Computed values

Crystal & Space group & Theory & Magnetic moment [μB/atom] \\
\hline
MgBeCl4 & Cmcm & r2SCAN+rVV10 & 0.0 \\